At the r2SCAN+rVV10//rev-vdW-DF2 level, the reaction RuCp(CO)* → Ru(Cp)* + CO* on Ru(0001) (remark: this method puts whole depositions too far uphill) shows an energy change of the surface reaction, each species adsorbed on its own of -0.04 eV.
According to RPBE//rev-vdW-DF2, the reaction MoO2F* → MoO2* + F* on Mo(110) precovered with 7.1 C per nm² (1.12 nm² cell) (remark: this method puts whole depositions too far uphill; the surface itself rearranges; the layer rearranges into a higher form than its reference, and a lower one may exist; the layer has a lower arrangement that the search missed; the search may have missed a lower arrangement of the layer; may include a further rebuilding of the surface) has an energy change of the surface reaction, each species adsorbed on its own of -1.00 eV.